{"compound": "monoclinic sodium zirconium vanadium fluoride NaZr2VF11", "space_group": "C2/m", "method": "a test of r2SCAN+U's magnetic order (no splitting calculated)", "mean altermagnetic splitting in HSE06 [eV]": 0.000}
{"compound": "monoclinic copper nickel oxide Cu2NiO4", "space_group": "C2/c", "method": "a test of r2SCAN+U's magnetic order (no splitting calculated)", "mean altermagnetic splitting in HSE06 [eV]": 0.000}
{"compound": "monoclinic potassium molybdenum chloride KMo2Cl7", "space_group": "C2", "method": "a test of r2SCAN's magnetic order (no splitting calculated)", "mean altermagnetic splitting in HSE06 [eV]": 0.000}
{"compound": "orthorhombic MnLi2OSe", "space_group": "Imma", "method": "a test of r2SCAN's magnetic order (no splitting calculated)", "mean altermagnetic splitting in HSE06 [eV]": 0.000}
{"compound": "cubic manganese fluoride MnF2", "space_group": "Pa-3", "method": "a study of an altermagnet's splitting in HSE06 (with r2SCAN+U's k-mesh correction)", "mean altermagnetic splitting in HSE06 [eV]": 0.011}
{"compound": "monoclinic Co2As2O5", "space_group": "C2", "method": "a study of an altermagnet's splitting in HSE06 (with r2SCAN+U's k-mesh correction)", "mean altermagnetic splitting in HSE06 [eV]": 0.064}
{"compound": "GdFe3(BO3)4", "space_group": "R32", "method": "a test of r2SCAN+U's magnetic order (no splitting calculated)", "mean altermagnetic splitting in HSE06 [eV]": 0.000}
{"compound": "orthorhombic strontium manganese oxide Sr4Mn3O10", "space_group": "Cmce", "method": "a study of an altermagnet's splitting in HSE06 (with r2SCAN+U's k-mesh correction)", "remark": "from a coarse k-mesh", "mean altermagnetic splitting in HSE06 [eV]": 0.009}